Computed values

r²SCAN run on ordered YMg0.75Zn0.25 (Im-3m, #229) finished: D_calc = 3.89 g/cc, cohesive energy E_c = 3.04 eV per atom, density of states at the Fermi level = 0.815 per eV per atom
r²SCAN run on ScRu4Sn3 (I4/mmm, #139) finished: D_calc = 10.29 g/cc, E_hull (compound itself excluded from the hull) = -14 meV atom⁻¹, cohesive energy E_c = 5.25 eV per atom, density of states at the Fermi level = 0.18 per eV per atom
r²SCAN run on Ba4Ir3O10 (Cmce, #64) finished: D_calc = 8.41 g/cc, E_hull (compound itself excluded from the hull) = -7 meV atom⁻¹, cohesive energy E_c = 5.38 eV per atom, density of states at the Fermi level = 0.07 per eV per atom
r2SCAN+rVV10 run on Hg2SnSe4 (I-4) finished: D_calc = 7.05 g/cc, E_hull (compound itself excluded from the hull) = 12 meV atom⁻¹, cohesive energy E_c = 2.57 eV per atom; vs expt.: density 7.13 g/cm³ (thiogallate (defect chalcopyrite), calculated from lattice parameters, X-ray)
r²SCAN run on tetragonal Mn2Sb finished: D_calc = 6.80 g/cc, E_hull (compound itself excluded from the hull) = -2 meV atom⁻¹, cohesive energy E_c = 3.17 eV per atom, density of states at the Fermi level = 0.53 per eV per atom; vs expt.: density 6.99 g/cm³ (tetragonal)
r2SCAN+rVV10 run on MgHg2Te3 (Cc) finished: D_calc = 6.52 g/cc, E_hull (compound itself excluded from the hull) = 13 meV atom⁻¹, cohesive energy E_c = 2.22 eV per atom
rev-vdW-DF2 run on Ca2Tl2N (P-3m1, #164) finished: D_calc = 7.13 g/cc, E_hull (compound itself excluded from the hull) = -35 meV atom⁻¹, density of states at the Fermi level = 0.30 per eV per atom
r²SCAN run on NaGaP (P-3m1) finished: D_calc = 2.83 g/cc, E_hull (compound itself excluded from the hull) = 94 meV atom⁻¹, cohesive energy E_c = 2.85 eV per atom, density of states at the Fermi level = 0.03 per eV per atom